Simulation summary

We ran DFT-r2SCAN on NaBeAs [P6₃/mmc, #194] ((101̄0) in-plane biaxial strain of -2%) and found that its energy relative to the unstrained cell is 5.639 meV/atom and its mean in-plane stress, positive in tension is -2.515 GPa.